DFT results

ordered Zr$_{0.5}$Ti$_{0.5}$SeS (P2/m, #10) / HSE06+D3(BJ) (remark: doubtful: the cell and its end members may not have kept one structure) / ΔH$_{mix}$ relative to ZrTiS$_4$ (P2/m) and ZrTiSe$_4$ (P2/m) 11.54 meV per atom